crystal & symmetry & functional & remark & result \\
\hline
trigonal AgTa2 & P-3m1 & PET-OMat-S (machine-learned potential) & without LO-TO splitting & highest-frequency Γ mode without LO–TO splitting 146 cm⁻¹ \\
rhombohedral GaInN2 & R3m & PBEsol & - & elastic constant C33 318.2 GPa; elastic constant C44 59.16 GPa; Poisson's ratio (Voigt–Reuss–Hill average) 0.304; empirical-model Hv 10.57 GPa; longitudinal wave speed c_L in a polycrystal 6.133 km/s; polycrystalline transverse sound velocity 3.256 km/s \\